DFT results

Formula, Space group, Case, Theory, Result
ReMoO₆ (rhenium molybdenum oxide), "P4/mmm, tetragonal", +2% (001) biaxial strain, PET-MAD-S 1.6 (machine-learned potential), elastic strain energy 19.65 meV/atom; mean in-plane normal stress in the tension-positive convention 11.22 GPa
β-divanadium nitride, -, "ε_[112̄0] = -0.5%, uniaxial", PET-OMAD-S (machine-learned potential), elastic strain energy 0.274 meV/atom; uniaxial normal stress (compression negative) -1.646 GPa